Computed values

Task: estimate the HSE result for P_{Si}–V_{Si} in quartz (SiO₂) (space group P3₂21) (charge 0, spin 1/2, about C1 symmetry, nucleus: Si with 4 O at 1.61 to 1.62 Å, 3.11 Å from the atom with the most spin).
Answer: net spin on the atom (in its Voronoi cell) 0.000 electrons

Task: estimate the HSE result for Au on Si's site next to interstitial H in diamond cubic Si (space group Fd-3m) (charge 0, spin 1, about Cs symmetry, nucleus: Si with 4 Si at 2.36 Å, 5.97 Å from the atom with the most spin, mean of 2 alike) (remark: the ground state is unsure).
Answer: net spin on the atom (in its Voronoi cell) 0.034 electrons, net s spin on the atom (in its PAW sphere) 0.003 electrons, net p spin on the atom (in its PAW sphere) 0.014 electrons and net d spin on the atom (in its PAW sphere) 0.001 electrons

Task: estimate the HSE result for Ti_{Hf} in monoclinic HfO₂ (charge +1, spin 1/2, about C1 symmetry, nucleus: Ti with 7 O at 1.88 to 2.24 Å, part of the defect, 2.07 Å from the atom with the most spin).
Answer: net spin on the atom (in its Voronoi cell) -0.034 electrons, net s spin on the atom (in its PAW sphere) -0.002 electrons, net p spin on the atom (in its PAW sphere) -0.003 electrons and net d spin on the atom (in its PAW sphere) -0.033 electrons

Q: What does DD-PBE0 on HSE06 geometries give for O_{As} in GaAs (charge 0, spin 1/2, about C3v symmetry, nucleus: Ga with 3 As at 2.46 Å, with the most spin) (remark: this charge is never the stable one)?
A: The net spin on the atom (in its Voronoi cell) is 0.334 electrons.